compound & case & theory & remark & segregation energy at the most stable site, relative to a substitutional site in bulk Au (negative = favorable segregation) [eV] \\
\hline
lead at the Σ5 (310)[001] symmetric tilt grain boundary in fcc gold & solute coverage of one atom per 0.54 nm² & DFT (PBEsol) & the same calculation in r2SCAN missed its lab check & -1.03 \\